With HSE06 on r2SCAN geometries, we obtain for an In atom (bonded to 6 O; 3.89 Å from the defect) at interstitial H (charge -1; as a hydroxyl; nearest metals In at 2.5 Å, In at 2.5 Å, In at 2.6 Å, Zn at 2.9 Å and Ga at 3.1 Å) in glassy InGaZnO4 (remark: such values missed their lab check, which had only other elements; a learned potential made the glass; metals trap two of the electrons, and in HSE06 such forms are almost never as stable as charge +1; includes a lasting rearrangement of the glass) an indium-115 quadrupolar coupling C_Q of -160 MHz.
Calculations on an In atom (bonded to 5 O; 3.52 Å from the defect) at an O vacancy holding two H (charge 0; as two H on metals; the missing O was bonded to 4 In; nearest metals In at 1.9 Å, In at 2.4 Å, In at 2.6 Å, In at 3.5 Å and In at 3.6 Å) in amorphous In-Ga-Zn oxide (In:Ga:Zn = 2:1:1) with HSE06 on r2SCAN geometries (remark: such values missed their lab check, which had only other elements; a learned potential made the glass; includes a lasting rearrangement of the glass) yield an indium-115 quadrupolar coupling C_Q of 195 MHz.